Computed values

According to r2SCAN+rVV10, Ir replacing Mo (Ir_{Mo}) in 2H-MoSe2 has a Bader charge on Ir for defect charge state q = +1 of 0.04 e, a Bader charge on Ir for defect charge state q = 0 of 0.06 e and a Bader charge on Ir for defect charge state q = -1 of -0.01 e.